Calculated properties

Task: estimate the r2SCAN+rVV10 result for NH4Sn(C2O4)F [P21/c].
Answer: nearest neighbours (N–H) 1.03 Å, nearest neighbours (C–O) 1.23 Å, nearest neighbours (H–F) 1.77 Å and nearest neighbours (Sn–F) 2.06 Å

Q: What does DFT (r2SCAN) give for Zr$_{3}$Ir$_{2}$Sn$_{3}$ [P$\bar{6}$2m, hexagonal]?
A: The resistivity times mean free path along worst axis is 17.2 ×10⁻¹⁶ Ω m².

Task: estimate the DFT (r2SCAN) result for VCo$_{2}$Ni [R$\bar{3}$m, rhombohedral].
Answer: field gradient Vzz (Co) 1.61 ×10²¹ V/m², field gradient's asymmetry (Co) 0.96, quadrupole coupling size (Co) 16.3 MHz, highest NQR line (Co) 3.15 MHz, field gradient Vzz (Ni) -1.88 ×10²¹ V/m² and field gradient's asymmetry (Ni) 0.12

Q: What does DFT (r2SCAN) give for Ta$_{2}$NbGe$_{6}$ [C222, orthorhombic]?
A: The interband ε2 (3 eV) is 27 and the interband ε2 (5 eV) is 16.